First-principles data

potassium strontium lead oxide K2Sr2PbO5 (space group C2/m) / DFT (r2SCAN) / modulus of rigidity (G): 44.1 GPa / Young's modulus: 109 GPa
potassium sodium nickel nitride KNa2Ni2N2 (space group Cmmm) / r2SCAN+rVV10 / crystallographic density Dx: 3.17 g/cc / cohesion energy: 3.39 eV/atom
BaO4SbSr (space group P1) / r2SCAN+rVV10 / formation enthalpy: -2.47 eV/atom
calcium copper silicide CaCuSi (space group P63/mmc) / r2SCAN+rVV10 / width of the transparency window above the lowest plasmon: 0.00 eV / hyperbolic bandwidth: 0.19 eV / metric chroma (C*): 5 / CIELAB lightness: 85 / a* (CIE 1976 L*a*b*): -5 / CIE b*: 2
CsIrH3 (space group P63/mmc) / DFT (r2SCAN) / formation enthalpy: -0.22 eV/atom
r-BN / r2SCAN, static, by perturbation theory / powder-averaged static SHG coefficient: 9.57 pm/V / maximum static SHG coefficient for parallel polarizations: 13.82 pm/V
Li5Hg2Bi5 (space group I4mm) / r2SCAN+rVV10 / formation enthalpy: -0.32 eV/atom
potassium thallium gallium fluoride KTl2GaF6 (space group Fm-3m) / DFT (r2SCAN) / crystallographic density Dx: 6.20 g/cc / cohesion energy: 3.91 eV/atom